NbSi (Cmcm) was studied in PBEsol, where its formation energy equals -0.65 eV atom⁻¹.

Within LDA, Sn₂CdSrO₆ (R3) (remark: doubtful: it includes the strain energy of another functional's geometry) is found to have a formation energy of -2.13 eV atom⁻¹.

Within PET-OMat-S (machine-learned potential), AuPtCuMn (Pmmm) is found to have a formation energy of -0.21 eV atom⁻¹.

MgSe₂ (Pnnm) was studied in PET-OMAD-S (machine-learned potential), where its volume equals 22.7 Å³/atom.